HSE06 gives Sr₂Pt₄CuAl₃ (P-4m2) an average DOS within approximately ±0.4 eV of the Fermi level of 0.362 states/eV per atom.

r2SCAN gives TiTaNb₃ (C2/m) an average DOS within approximately ±0.2 eV of the Fermi level of 1.427 states/eV per atom.

LDA gives a (100)-oriented TiMoCu surface (P4/nmm) (d_slab = 6.2 Å) a vacuum work function of 4.04 eV.

r2SCAN gives substitutional cadmium on the copper site (Cd_{Cu}) in Cu₂SnTe₃ (Cm) (1/10 substitution) an average DOS within approximately ±0.4 eV of the Fermi level of 0.299 states/eV per atom.

r2SCAN+D3(BJ)-ATM predicts that TiMoC (I4₁md) has an average DOS within approximately ±0.4 eV of the Fermi level of 0.613 states/eV per atom.

PBEsol gives the (110) surface of BaSr3S4 (P4/mmm) (15.2 Å film) a surface energy σ of 0.38 J m-2.

rev-vdW-DF2 gives NbBSe (R-3m) a ΔHf of -0.87 eV atom⁻¹.

PBEsol predicts that Au substituting for Mg in MgTa2O6 (P42/mnm) (1 in 4) (remark: doubtful) has a total spin moment per cell of 0.500 μ_B and a largest single-site spin moment (m_max) of 0.239 μ_B.

r2SCAN+rVV10 predicts that the (11-20) surface of RuRhCoAl (P3m1) (5.4 Å film) has an average DOS within approximately ±0.2 eV of the Fermi level of 0.676 states/eV per atom, a near-EF spin polarization of -17.97 % and a largest single-site spin moment (m_max) of 2.232 μ_B.

r2SCAN gives Mg₂HfZr₃In₂ (Fmmm) a volume of 21.7 Å^3/atom.

PBEsol predicts that a (010)-oriented Ru₂AgCu₃ surface (Amm2) (d_slab = 3.8 Å) has a surface energy σ of 2.00 J m-2.

r2SCAN gives MgGa₂GeN₄ (Amm2) a volume of 11.7 Å^3/atom.